{"compound": "SiC (carborundum)", "space_group": "P6₃mc", "system": "He_i at the 90° C-core Shockley partial in the basal plane, 4H polytype, Burgers vector 1/3⟨1-100⟩, line along ⟨11-20⟩, glide plane (0001), core structure: glide set, with the single-period reconstruction, one defect per 12.3 Å of line", "method": "r²SCAN", "remark": "this method missed its lab check in Si; the clean core has a lower form, which was corrected for", "segregation energy to the dislocation for charge state 0, sign chosen so that positive means attraction [eV]": 0.68}